elementary step cyclo[C(CH(CH$_{3}$)$_{2}$)CH(O)CHC(CH$_{3}$)CHCH]* -> cyclo[C(CH(CH$_{3}$)$_{2}$)CH(O)CHC(CH$_{2}$)CHCH]* + H* on the Ru(0001) surface by harmonic transition-state theory on r2SCAN+rVV10//rev-vdW-DF2 (remark: the same calculation in rev-vdW-DF2 missed its lab check on barriers) -> log₁₀ of the forward rate constant k$_{f}$ (s⁻¹) at 200 °C 12.0, log₁₀ of the forward rate constant k$_{f}$ (s⁻¹) at 300 °C 12.2, log₁₀ of the forward rate constant k$_{f}$ (s⁻¹) at 400 °C 12.4, base-10 logarithm of the per-site reverse rate constant in s⁻¹ at 300 °C and unit coverages 5.7